Computed values

An O atom (of a hydroxyl; neighbours Ga at 1.91 Å (which has 4 O), Zn at 2.23 Å (5 O), In at 2.30 Å (6 O); H at 1.012 Å; 1.01 Å from the defect) at interstitial H (charge +1; as a hydroxyl; nearest metals Ga at 2.2 Å, Zn at 2.4 Å, Zn at 2.6 Å, Ga at 2.9 Å and In at 2.9 Å) in amorphous oxide with a metal composition of In:Ga:Zn = 2:1:3 was studied in LAK with a full core hole on r²SCAN geometries (remark: such values missed their lab check; a learned potential made the glass), where its O K-edge XANES onset shift (same atom, with defect minus without) equals 1.82 eV and its O K-edge XANES centroid shift (same atom, with defect minus without) equals 0.87 eV.
Within r²SCAN+rVV10, the ligand transfer F* + AlCl2(CH3) → Cl* + AlFCl(CH3), which hands Cl to a top Zr atom (originally bonded to 5 F and 3 O) on surface-fluorinated monoclinic ZrO2(-111) (F coverage: 18.0 atoms/nm²) (1.33 nm² cell) (remark: not checked against measurements; the starting site has a lower form; the surface is metastable, as it has a lower form) is found to have an E_ads of the reactant prior to reaction (more negative = stronger binding) of -1.42 eV, a ΔEr from isolated reactants to desorbed products of 0.16 eV, a ΔE from separated reactants to adsorbed products, prior to desorption of -1.47 eV and a product desorption energy of 1.63 eV.
A Zn atom (bonded to 4 O; 3.79 Å from the defect) at an O vacancy (charge +2; the missing O was bonded to 1 In and 3 Zn; nearest metals Zn at 2.0 Å, Zn at 2.1 Å, Zn at 2.5 Å, In at 2.8 Å and In at 2.9 Å) in amorphous In-Zn mixed oxide with a molar In-to-Zn ratio of 1:2 was studied in HSE06 on r²SCAN geometries (remark: such values missed their lab check; a learned potential made the glass; includes a lasting rearrangement of the glass), where its C_Q (e²qQ/h) of ⁶⁷Zn equals -19.0 MHz.
A surface Ru atom (bonded to 6 Al and 4 Ru, and to O of the adsorbate; level with the adsorbate-free surface's top heavy atom) beside intact adsorbed phenol on bare RuAl(110) (coverage 1.00 per nm²) was studied in r²SCAN on r²SCAN+rVV10 geometries, where its ground-state QTAIM charge of Ru equals -1.57 e and its Bader charge on core-ionised Ru, counting the hole's positive charge equals -1.43 e.
The reaction RuO4 → RuO3* + O* (dissociative adsorption) on clean (111) surface of Ir (1.02 nm² cell) was studied in r²SCAN+rVV10, where its Bader charge of the reacting Ru atom at the transition state equals 1.89 e and its Bader charge of the reacting O atom at the transition state equals -0.84 e.
Within ωB97M-V with measured sublimation enthalpies, the reaction Ru(PhEt)(chd)(g) + 16 H2O(g) → Ru(s) + C6H6(g) + 8 CO2(g) + 22 H2(g) (PhEt: ethylbenzene, chd: 1,3-cyclohexadiene) (remark: this method missed its lab check) is found to have a ΔrH(298 K) of 6.35 eV.
Substitutional Co on the Ti site in tetragonal SrTiO3 (#140) (net spin 4 μB at charge -1 and 3 μB at charge -2) was studied in HSE06 (remark: depends on the cell's size; may include a distortion of the host itself), where its offset ΔQ of the potential energy curve minima for charge states -1 and -2 equals 1.74 amu^½ Å and its maximum ionic displacement between the -1 and -2 charge states equals 0.16 angstrom.
Substitutional Al on the Ga site paired with an O interstitial in β-Ga2O3 (#12) (charge +1, at a 6-fold site of Ga and a 3-fold site of O, C1 symmetry, atom: the defect's Al, with 6 O as neighbours) was studied in r²SCAN, where its largest wavenumber from the one-atom partial Hessian (rest of the lattice frozen) equals 497 1/cm, its middle principal Einstein frequency of the atom with the rest of the lattice held fixed equals 423 1/cm and its Einstein wavenumber along the softest principal axis (all other atoms fixed) equals 410 1/cm.